DFT results

According to rev-vdW-DF2, ReNbTe4 [P-6m2] (at 4 GPa) has a lattice constant a of 3.569 Å, a lattice constant c of 13.01 Å, a density of 9.138 g/cm³, a mean distance to the nearest neighbour of 2.731 Å and a mean distance from the Re site to its 6 nearest neighbours of 2.693 Å.
According to PET-OMat-S (machine-learned potential), ScLuTa2O8 [P2] (+3% uniaxial strain along [001]) has a volume of 12.4 Å³/atom.
At the DFT (PBE) level, Ti5Nb2N7 [C2/m] shows a formation energy of -1.51 eV/atom.
According to SevenNet-0 (machine-learned potential), MoCrC2Se2 [P2/m] has a lowest optical phonon at the zone centre (negative if imaginary) of -65.91 cm⁻¹.
At the PET-OMat-S (machine-learned potential) level, TaCu [R-3m] shows a shear modulus (Hill average) of 28.06 GPa, a Young's modulus (Hill average) of 79.64 GPa, an elastic constant C11 of 210.6 GPa, an elastic constant C12 of 160.7 GPa, an elastic constant C13 of 118.9 GPa and an elastic constant C33 of 259.4 GPa.
According to DFT (PBE), simple cubic Bi has a density of states within about 0.2 eV of the Fermi level of 0.577 states/eV per atom and a mean Fermi velocity of 16.39 10⁵ m/s.
According to DFT (PBE), HfZrC2 [R-3m] (-1.2% uniaxial strain along [1-100]) has a density of states within about 0.2 eV of the Fermi level of 0.148 states/eV per atom, an energy relative to the unstrained cell of 2.429 meV/atom and a uniaxial stress, positive in tension of -4.973 GPa.
At the DFT-LDA level, GaAlAsSb [P3m1] (on the lattice of GaAlPSb) (remark: without LO-TO splitting) shows a highest zone-center phonon frequency of 356 cm-1.
According to optB88-vdW, SnGeSi [P3m1] (-2.4% uniaxial strain along [0001]) has a volume of 26.4 Å³/atom.
At the DFT (PBEsol) level, BaNiS2 [P4/nmm] (-1% uniaxial strain along [110]) shows a mean transverse strain of 0.187 %.
According to SevenNet-0 (machine-learned potential), TiCoSi [P-62m] has a lowest optical phonon at the zone centre (negative if imaginary) of 106.2 cm⁻¹.
At the DFT (PBE) level, elpasolite Cs2NaLaCl6 [Fm-3m] shows a density of 3.049 g/cm³, a mean distance to the nearest neighbour of 3.017 Å, a lattice constant a of 11.17 Å and a mean distance from the Na site to its 6 nearest neighbours of 2.806 Å. In the lab, it shows a = 10.992 Å (elpasolite (cubic K2NaAlF6 type), powder X-ray diffraction). In the lab, Cs2NaLaCl6 (elpasolite, Fm-3m) shows a density of 3.26 g/cm³ (single crystal, Ce-doped).
At the PET-MAD-S 1.6 (machine-learned potential) level, Ge3Si [Cm] (+3% biaxial strain in the (001) plane) shows a volume of 23.0 Å³/atom.
According to DFT (PBEsol), LaYS3 [P3m1] has a volume of 24.0 Å³/atom.
According to Stillinger-Weber (force field), CdZnSeS [Pmm2] (-3% biaxial strain in the (001) plane, other dimensions held) has an energy relative to the unstrained cell of 21.22 meV/atom and a mean in-plane stress, positive in tension of -4.981 GPa.
At the SevenNet-0 (machine-learned potential) level, B19 MoIr [Pmma] (+1% uniaxial strain along [010]) shows an energy relative to the unstrained cell of 1.066 meV/atom and a uniaxial stress, positive in tension of 2.058 GPa.